Q: What does r2SCAN give for an O atom (bonded to 2 In and 1 Ga; 3.27 Å from the defect) at interstitial H (charge +1; as a hydroxyl; nearest metals Zn at 2.4 Å, Zn at 2.6 Å, In at 2.7 Å, Ga at 3.0 Å and In at 3.0 Å) in InGaZnO$_4$ quenched into the amorphous state at 270 K ps⁻¹ (remark: not checked against measurements; a learned potential made the glass; includes a lasting rearrangement of the glass; without the cell's charged background, about 0.2 eV higher per unit of positive charge; with the core hole its sign may differ)?
A: The initial-state O 1s binding-energy shift (relative to its element's mean in the defect-free film) is -0.32 eV and the initial-state O 1s binding-energy shift (relative to the same atom without the defect) is 0.07 eV.

Task: estimate the r2SCAN result for an O atom (bonded to 1 Ga and 2 Zn; 3.33 Å from the defect) at an O vacancy holding one H (charge +1; as H on metal; the missing O was bonded to 1 In and 2 Ga; nearest metals In at 1.9 Å, Ga at 2.4 Å, Ga at 2.7 Å, Zn at 3.2 Å and Zn at 3.3 Å) in amorphous In-Ga-Zn-O (In:Ga:Zn = 2:1:1) (remark: not checked against measurements; a learned potential made the glass; without the cell's charged background, about 0.2 eV higher per unit of positive charge; with the core hole its sign may differ).
Answer: initial-state O 1s binding-energy shift (relative to its element's mean in the defect-free film) -0.52 eV and initial-state O 1s binding-energy shift (relative to the same atom without the defect) 0.01 eV

Task: estimate the r2SCAN result for an O atom (bonded to 4 In; 2.85 Å from the defect) at an O vacancy holding one H (charge +1; as H on metal; the missing O was bonded to 2 In, 1 Ga and 1 Zn; nearest metals Zn at 2.0 Å, In at 2.1 Å, Ga at 2.3 Å, In at 2.5 Å and Zn at 3.2 Å) in amorphous In-Ga-Zn oxide (In:Ga:Zn = 3:1:2) (remark: not checked against measurements; a learned potential made the glass; without the cell's charged background, about 0.2 eV higher per unit of positive charge; with the core hole its sign may differ).
Answer: initial-state O 1s binding-energy shift (relative to its element's mean in the defect-free film) 0.10 eV and initial-state O 1s binding-energy shift (relative to the same atom without the defect) 0.13 eV